Gold as a solute on the (111) face of nickel in #225 (vicinal (332) face without reconstruction, 11.3 Å terraces separated by close-packed B ledges (triangular microfacets), one Au solute per 7.3 Å of ledge, replacing an outermost-layer Ni atom at the centre of the terrace) was studied in DFT-PBEsol, where its z − z(unrelaxed terrace) equals 0.32 Å and its closest Au-Ni contact equals 2.52 Å.
Within DFT-PBEsol, silicon as a solute on the (100) face of copper in #225 (one terrace-adsorbed Si atom per 7.6 Å of ledge, on an unreconstructed vicinal (9 1̄ 1) face with ledges along [011] and terraces 11.4 Å across) is found to have a z − z(unrelaxed terrace) of 1.37 Å and a closest Si-Cu contact of 2.29 Å.